Computed values

| Compound | Space group | System | Theory | Remark | Substitution energy [eV] |
|---|---|---|---|---|---|
| tetragonal In8As7Sb | P-4m2, tetragonal | Si_In (next to 3 As and 1 Sb), 1 of 16 replaced | GGA-PBEsol | - | 1.0 |
| InTe | Fm-3m | Au substituting for In, 1 in 16 | SevenNet-l3i5 (machine-learned potential) | - | 0.7 |
| tetragonal Zr2AuGe2 | P4/mbm, tetragonal | Ti_Zr, 1 of 12 replaced | r2SCAN+SOC | doubtful: it includes the strain energy of another functional's geometry | 0.7 |
| LaNi3Cu2 | P6/mmm | Mn substituting for Cu, 1 in 12 | HSE | doubtful | -0.3 |
| trigonal W2TiMoS8 | P3m1, trigonal | Sb_Mo, 1 of 4 replaced | r2SCAN+D3(BJ) | - | 5.5 |
| tetragonal PtAlO4 | I4_1md, tetragonal | N_O (next to 2 Al and 1 Pt), 1 of 16 replaced | HSE | - | 3.9 |
| Mg2Pd5P2 | P4/mmm | Li substituting for Pd (14-fold site), 1 in 20 | GGA-PBEsol | - | 0.4 |
| tetragonal SrMg2Rh2 | I4/mmm, tetragonal | Pb_Mg, 1 of 10 replaced | r2SCAN+rVV10 | - | -0.6 |
| orthorhombic Pb2CdS3 | Imm2, orthorhombic | P_S (4-fold site), 1 of 15 replaced | HSE | doubtful: it includes the strain energy of another functional's geometry | 2.4 |
| trigonal HfTiGe | P31m, trigonal | Zr_Hf, 1 of 9 replaced | GGA-PBEsol | - | -0.2 |
| tetragonal CaScSn6 | P4/mmm, tetragonal | Nb_Sc, 1 of 4 replaced | PET-OMAD-S (machine-learned potential) | - | 2.2 |
| trigonal Cs2LiIrBr6 | P-3m1, trigonal | Te_Br, 1 of 18 replaced | GGA-PBEsol | - | 2.2 |
| cubic ZrCoNiSn | F-43m, cubic | Ir_Co, 1 of 8 replaced | GGA-PBEsol | - | -0.3 |
| NiCuSn2 | Pmma | Zn substituting for Ni, 1 in 8 | SevenNet-0 (machine-learned potential) | - | 0.7 |
| monoclinic Sc8C5 | C2/m, monoclinic | Hf_Sc (site 2 of 3), 1 of 16 replaced | HSE | - | -0.1 |
| Ta2WS5Se | Cm | N substituting for S (site 3 of 3), 1 in 20 | SevenNet-l3i5 (machine-learned potential) | doubtful: it includes the strain energy of another functional's geometry | 1.7 |
| MnNi3S4 | P-43m | Sb substituting for Mn, 1 in 4 | GGA-PBEsol | - | 5.1 |
| monoclinic ScIBr | P2_1/m, monoclinic | Se_Br, 1 of 8 replaced | r2SCAN+D3(BJ)+SOC | doubtful: it includes the strain energy of another functional's geometry | -0.5 |
| rock-salt TaC | Fm-3m | Ag substituting for Ta, 1 in 27 | r2SCAN+SOC | - | 5.5 |
| stannite Cu2ZnGeSe4 | - | Sb_Ge, 1 of 4 replaced | HSE | doubtful: it includes the strain energy of another functional's geometry | 1.3 |
| rhombohedral KZn4P3 | R-3m, rhombohedral | S_P (6-fold site), 1 of 12 replaced | GGA-PBEsol | - | -0.2 |
| hexagonal KLiSO4 | - | Cl_O (2-fold site), 1 of 24 replaced | r2SCAN+rVV10 | doubtful: it includes the strain energy of another functional's geometry | 3.3 |
| B2 FeSi | - | Ge_Si, 1 of 16 replaced | PET-OMat-S (machine-learned potential) | - | 1.3 |
| orthorhombic Ag3PSe4 | Pmn2_1, orthorhombic | Sb_Ag (site 1 of 2), 1 of 12 replaced | LDA | doubtful: it includes the strain energy of another functional's geometry | 0.4 |